Simulation summary

Within DFT-r2SCAN, V_O defect in amorphous In-Ga-Zn oxide, In/Ga/Zn = 3/1/2 (168-atom model no. 6, E_F = E_CBM, chemical potential from ½O₂) (remark: a learned potential made the glass; not checked against measurements; corrected for the glass's own relaxation) is found to have a formation energy at the most stable site in charge state 0 of 2.59 eV.
H_i in a-In-Ga-Zn-O (In:Ga:Zn = 2:1:1) (171-atom model no. 1, E_F = E_CBM, chemical potential from ½H₂) was studied in HSE06 (relaxed in HSE06) (remark: a learned potential made the glass; not checked against measurements; includes a lasting rearrangement of the glass), where its minimum formation energy across sites in the -1 charge state (O–H configuration with two electrons trapped nearby) equals 0.02 eV.
missing oxygen atom in amorphous In-Ga oxide with an In-to-Ga atomic ratio of 1:1 (180-atom model no. 6, E_F = E_CBM, chemical potential from ½O₂) was studied in HSE06 (relaxed in HSE06) (remark: a learned potential made the glass; not checked against measurements), where its formation energy at the most stable site in charge state +2 equals 2.02 eV and its formation energy at the most stable site in charge state 0 equals 2.65 eV.
hydrogen interstitial (H_i) in low-density amorphous InGaZnO₄, density 5.53 g/cc (168-atom model no. 1, E_F = E_CBM, chemical potential from ½H₂) was studied in HISS (remark: a learned potential made the glass; not checked against measurements), where its formation energy at the most stable site in charge state +1 equals -0.54 eV and its minimum E_form over sites (q = -1, non-hydride structures omitted at q = -1) equals 0.39 eV.